DFT results

When pyrochlore iridate Y2Ir2O7 is calculated with DFT (r2SCAN), the maximum local magnetic moment is 0.50 Bohr magnetons, the net magnetization is 0.18 T, the absolute value of the spin polarization at EF is 88 % and the ferromagnetic stabilization energy relative to the lowest competing magnetic order is 7 meV per magnetic atom.
We ran r²SCAN+rVV10 on LiAlTe2 in I-42d, tetragonal and found that its average volume per atom is 29.7 Å³/atom.
We ran DFT (r2SCAN) on CdSiAs2 in Pca21 and found that its formation energy from the elements is -0.20 eV atom⁻¹. Experiment gives CdSiAs2 (I-42d) a formation enthalpy of -74.5 kJ/mol.
We ran DFT (r2SCAN) on LiNi7Mo8O32 in C2, monoclinic (remark: the magnetic order is undecided) and found that its net magnetic moment μ is 0.02 Bohr magnetons per atom.
When Ba4O3 in Cmcm, orthorhombic is calculated with DFT (r2SCAN) (remark: the magnetic order is undecided), the net magnetic moment μ is 0.14 Bohr magnetons per atom.
When CaBiMn2GaO8 in P21/m, monoclinic is calculated with r²SCAN+rVV10, the incompressibility is 140 GPa.
When Ti3TaN4 in I4/mmm, tetragonal is calculated with DFT (r2SCAN), the average volume per atom is 9.8 Å³/atom.
We ran DFT (r2SCAN) on Zr4Mn3Fe3Co2 in P-6m2, hexagonal and found that its decomposition energy (negative if stable) is 23 meV/atom and its DOS at EF is 0.47 per eV per atom.